orthorhombic TiWO5 [Pmn21] by r2SCAN → distance from oxygen to the furthest atom in its first coordination sphere 1.996 Å